First-principles data

r2SCAN with HSE06 band edges gives an Ag/BeTe(001) Schottky junction (remark: this method failed a lab check: a barrier's change between two contacts on one III–V crystal; this method failed a lab check: a barrier's change between two nitrides or other such compounds on Si or Ge) an electron barrier of 1.95 eV and a hole barrier of 0.455 eV. a dielectric-dependent hybrid + spin-orbit coupling predicts that the BaTiO3/AgNbO3 interface, coherently strained to (001)-oriented Y0.5Bi0.5ScO3 (remark: this method failed a lab check: barrier for electrons) has an electron barrier from the first layer into the second of -0.384 eV. r²SCAN gives Al2O3 with a Mg3Ca overlayer (remark: a learned potential made the glass) a work function of the parted electrode of 2.92 eV. r2SCAN+rVV10 predicts that monoclinic Zn2V2O7(021) with a trigonal SnS2(0001) overlayer has a work of separation of 0.207 J/m², a shortest distance across of 2.79 Å and an interface dipole of -0.167 eV. r2SCAN+rVV10 predicts that Y8CN3 (R-3m) has a density of 4.95 g/cm³, an energy above competing phases of 52 meV/atom, a cohesive energy of 5.81 eV/atom and a states at Fermi level of 0.51 per eV per atom. r2SCAN with HSE06 band edges gives a Ta2Si/Si(001) Schottky junction an electron barrier of 0.319 eV and a hole barrier of 0.800 eV. r2SCAN+rVV10 with HSE06 band edges predicts that a cubic SrF2(110)/orthorhombic CaPtO3(110) stack has a valence offset (film less substrate) of -3.92 eV and a conduction offset (film less substrate) of 2.04 eV. HSE06 + spin-orbit coupling predicts that In0.3125Ga0.6875P/Cd0.0625Mg0.9375S on Ge(110) (remark: this method failed a lab check: barrier for electrons) has an electron barrier from the first layer into the second of 0.283 eV. r2SCAN+rVV10 with HSE06 band edges gives Fm-3m KCl(100) on P42/mnm GeO2(100) a valence offset (film less substrate) of 1.83 eV and a conduction offset (film less substrate) of 4.68 eV. r²SCAN gives a LaYScAlO6(010) slab (Pc) a surface energy of 1.35 J/m². r²SCAN predicts that Y2InGe2 (P4/mbm) has a shear modulus of 36 GPa and a Young's modulus of 92 GPa. r2SCAN+rVV10 gives cubic Ar(100) with a cubic NaF(100) overlayer a work of separation of 0.0854 J/m², a shortest distance across of 3.38 Å and an interface dipole of 0.0967 eV. r2SCAN+rVV10 gives hexagonal YCuO2(11-22) with a cubic CoSi(100) overlayer (remark: this method failed a lab check: work of separation) a work of separation of 1.81 J/m². r2SCAN+rVV10 predicts that orthorhombic P2O5(100) with a cubic Pt(111) overlayer (remark: this method failed a lab check: work of separation) has a work of separation of 0.242 J/m². r²SCAN gives Cd2In3Sn3O12 (R3) a volume of 13.0 Å³ per atom. HSE06 with spin-orbit coupling where it matters, at 300 K predicts that PbHg3CdZn4Sn3O16 (P1) has a density-of-states mass of the electrons in HSE06 of 0.20 mₑ. r2SCAN+rVV10 predicts that ZrSSe on BiBrTe has a binding energy of 12.8 meV/Å², a spacing of 3.54 Å and an interface dipole of 0.122 eV. r2SCAN+rVV10 with HSE06 band edges predicts that rhombohedral InF3(01-12) contacted by tetragonal Mo5Ge3(101) (remark: this method failed a lab check: a barrier's change between two metals on one substrate) has an electron barrier of 0.781 eV and a hole barrier of 5.66 eV. r2SCAN+rVV10 with HSE06 band edges gives Fm-3m BaO(100) on I-42d ZnCN2(110) a valence offset (film less substrate) of 2.32 eV and a conduction offset (film less substrate) of 0.625 eV. r2SCAN+rVV10 with HSE06 band edges predicts that R-3c AlF3(10-14) on Fm-3m CdF2(110) has a valence offset (film less substrate) of -0.960 eV and a conduction offset (film less substrate) of 4.56 eV. r2SCAN+rVV10 predicts that cubic SrO(100) with a cubic Au(111) overlayer (remark: this method failed a lab check: work of separation) has a work of separation of 0.845 J/m². r2SCAN+rVV10 predicts that cubic LiBr(100) with a monoclinic TaTe2(20-1) overlayer (remark: this method failed a lab check: work of separation) has a work of separation of 0.221 J/m². GGA-PBEsol predicts that Hf2Ni (I4/mcm) has a calculated band gap of 0.00 eV. In experiments on it, the band gap is 0 eV (C16, a metal, no gap). r²SCAN predicts that a Sn/Si(001) Schottky junction has an interface energy of 0.654 J/m².